First-principles data

| Compound | Space group | Case | Theory | Remark | Result |
|---|---|---|---|---|---|
| α-cristobalite SiO2(101) with 4.9 single silanols per nm² | - | etch step (*O)3SiBr + H2O(g) → (*O)2SiBr(OH) + *OH (H2O breaking the Si-O back bond), 1.63 nm² cell | RPBE//r2SCAN+rVV10 | r2SCAN+rVV10 missed its lab check on barriers; a lower path may exist | activation barrier (from the adsorbed state) 2.05 eV; transition-state energy (relative to the separated reactants) 1.75 eV; reverse barrier 0.00 eV |
| isolated neutral Ne–Nb diatomic system | - | lowest electronic state found, spin-unrestricted | scalar-relativistic MP2 | unlike r2SCAN's | net number of unpaired spins (1.4 Å apart) 3; net number of unpaired spins (1.5 Å apart) 3 |
| isolated neutral Lu–Tl diatomic system | - | lowest electronic state found, classical scattering by the repulsive part of the potential, by centre-of-mass energy | scalar-relativistic r2SCAN | not checked against measurements | momentum-transfer cross section (at 100 eV) 5.78 Å²; momentum-transfer cross section (at 300 eV) 3.75 Å²; momentum-transfer cross section (at 1000 eV) 2.22 Å²; momentum-transfer cross section (at 3000 eV) 1.30 Å² |
| aqueous cleavage of the Ge-H bond of GeH(GeH3)2-H (a cluster model of germanium) by water (helped by F⁻) | - | 3 further explicit waters, etchant at 1 mol/L, direct path with no adduct | ωB97M-V/C-PCM//B3LYP-D4 | this method missed its lab check; ωB97M-V's barriers for Ge and SiGe are far above those from measured etch rates | Gibbs energy barrier at 25 °C (largest rise from the reactants or any minimum reached first) 157.0 kJ/mol; log10 of the Eyring rate per bond in s⁻¹ (25 °C, 1 mol/L of etchant) -14.7 |
| (Gd, Nb) co-doped monoclinic HfO2 (P21/c) with 6.25% Gd and 6.25% Nb on the cation sites | - | stress-free, one quasi-random Hf28Gd2Nb2O64 cell | r2SCAN+rVV10 | - | mean static permittivity (at fixed strain) 18.5; lowest principal static permittivity (at fixed strain) 14.8; middle principal static permittivity (at fixed strain) 19.5; highest principal static permittivity (at fixed strain) 21.1 |
| the gas-phase dissociative ionization e⁻ + W(CO)2(NO) → W(CO)2 + NO⁺ + 2 e⁻ | - | - | ωB97M-V//ωB97X-D3(BJ) | not checked against measurements | thermochemical threshold energy at 0 K 12.30 eV |
| gas-phase reaction SiFClI2⁻ → SiClI2⁻ + F | - | - | ωB97M-V//ωB97X-D3(BJ) | not checked against measurements | dissociation energy at 0 K 4.50 eV |
| reaction Si(CH3)3(OSiH3) + H2O → Si(OH)(CH3)3 + SiH3(OH) in aqueous solution | - | undissociated molecules at 1 mol/L in pure water, no explicit solvent | PBE0-D3(BJ)/SMD//B3LYP-D4 | checked against only a few measurements | Gibbs energy of reaction at 25 °C 8.8 kJ/mol |
| alpha-Al2O3 | R-3c | Ru on Al's site, net spin 1 μB at charge 0 and 0 μB at charge -1 | HSE | - | transition level above valence band (0/-1) 4.36 eV; transition level below conduction band (0/-1) 3.76 eV |
| gaseous NEt3⁺ | - | doublet, cation of: triethylamine | ωB97X-D3(BJ) | - | zero-point energy 5.646 eV |
| gas-phase dissociative ionization e⁻ + isoprene → CH3CCH2⁺ + C2H3 + 2 e⁻ | - | parent molecule: 2-methyl-1,3-butadiene | ωB97M-V//ωB97X-D3(BJ) | - | thermochemical threshold energy at 0 K 12.12 eV |
| WBr5 on W(110) | - | - | rev-vdW-DF2 | some starts fell apart, so it may be short-lived | shortest bond from adsorbate W to surface W 2.58 Å; shortest bond from adsorbate Br to surface W 2.60 Å; longest W-Br bond length within the adsorbate 2.78 Å |
| isolated neutral He–Bi diatomic system | - | lowest electronic state found, head-on collision, by centre-of-mass energy | scalar-relativistic CCSD(T) | not checked against measurements; lacks spin-orbit coupling, which matters here | distance of closest approach (at 1 eV) 2.166 Å; distance of closest approach (at 3 eV) 1.677 Å; distance of closest approach (at 10 eV) 1.273 Å; distance of closest approach (at 30 eV) 0.997 Å; distance of closest approach (at 100 eV) 0.721 Å |
| inward diffusion of O at the Ru/Si-terminated CsCl-type RuSi(110) surface | - | the most weakly bound atom of an adsorbed layer of 5.5 O atoms/nm² (4 per cell), with the others left on the surface, from its most stable site on the surface to that 2.15 to 4.3 Å deep | RPBE on rescaled rev-vdW-DF2 geometries | not checked against measurements; the layer reconstructs the surface, and other reconstructions may be lower | overall barrier (without zero-point energy) 3.85 eV |
| glassy In2O3 | - | O atom (bonded to 3 In at 2.03 to 2.07 Å) (the higher in coupling of 2 such), defect-free, quenched sample 2 | r2SCAN with semicore states | such values missed their lab check; a learned potential made the glass | quadrupole coupling C_Q of ¹⁷O 6.14 MHz |
| wurtzite Al0.67Sc0.33N with Ti on 18.8% of the cation sites and compensating vacancies on 6.25% of the cation sites | - | stress-free, one quasi-random Al20Sc16Ti9N48 cell, single domain | r2SCAN+rVV10 | not checked against measurements | piezoelectric constant e33 6.35 C/m²; piezoelectric constant e31 -1.14 C/m²; piezoelectric constant e15 -0.03 C/m²; piezoelectric constant e31,f of a clamped film -8.53 C/m² |
| HfZrO4 (hafnium zirconium oxide) | Cmmm, no. 65 | Ge_Zr defect | HSE | the carriers may be the host's own; a charge may not be stable | highest stable charge 2 e |
| Mn substituting for Si at the coincidence interface of C54 TiSi2(001) with Si-terminated 3C-SiC(111) | - | one solute atom per 0.59 nm², matched at 3:7 surface cells, rotated by 10.7°, SiC strained by 1.6% and 1%, with a the shortest axis and c the longest | r²SCAN | not checked against measurements; an idealized interface, with no sites tried inside the SiC | free-surface segregation energy from a substitutional site in bulk TiSi2 (negative if bound) (solute on the TiSi2 fracture surface) -1.85 eV |
| 4H-SiC | P63mc, no. 186 | Cl_C defect, 4H polytype, charge +2, spin 1/2, on the hexagonal site of C, about Cs symmetry, nucleus: Si with 4 C at 1.87 to 1.90 Å, 3.15 Å from the atom with the most spin, mean of 2 alike | r2SCAN on HSE06 geometries | - | net spin on the atom (in its Voronoi cell) 0.014 electrons |
| ligand-exchange equilibrium [TaF3(OH)2(H2O)] + HF ⇌ [TaF4(OH)(H2O)] + H2O in water | - | - | PBE0-D3(BJ)/SMD//B3LYP-D4 with 12 explicit outer waters | not checked against measurements, and ωB97M-V/SMD's mean absolute error on binding constants is 1.8 log units | log10 of the equilibrium constant at 25 °C 4.4 |
| reaction MoH(NH2)Cp2* → MoHCp2* + NH2* on Mo/N-terminated β-Mo2N(001) | - | - | harmonic transition-state theory on RPBE//rev-vdW-DF2 | - | log10 of the forward rate constant in s⁻¹ (200 °C) 6.4; log10 of the forward rate constant in s⁻¹ (300 °C) 7.6; log10 of the forward rate constant in s⁻¹ (400 °C) 8.5; log10 of the backward rate constant in s⁻¹ (300 °C, per site at unit coverages) 7.1 |
| 2×1-reconstructed Si(100) with both atoms of each dimer terminated by one H apiece | - | B2H6 adsorbed, 1.18 nm² cell | rev-vdW-DF2//r2SCAN+rVV10 | not checked against measurements | molecular adsorption energy (negative if bound) -0.20 eV |
| SiCl2N(C(CH3)(NCH(CH3)2))(CH(CH3)2) on Si-terminated NiSi2(111) | - | - | rev-vdW-DF2 | this method missed its lab check | formation energy (against CH4(g), NH3(g), SiH4(g), HCl(g) and H2(g)) 3.53 eV |
| amorphous In-Ga-Zn-O (In:Ga:Zn = 3:1:2) | - | O atom (bonded to 2 In, 1 Ga and 1 Zn; 2.52 Å from the defect) at an O vacancy holding two H (charge +2; as one H on metal and a hydroxyl; the missing O was bonded to 2 In, 1 Ga and 1 Zn; nearest metals In at 2.0 Å, In at 2.2 Å, Ga at 2.2 Å, Zn at 2.9 Å and Ga at 3.4 Å) | LAK on r2SCAN geometries | such values missed their lab check; a learned potential made the glass | quadrupole coupling C_Q of ¹⁷O -2.02 MHz |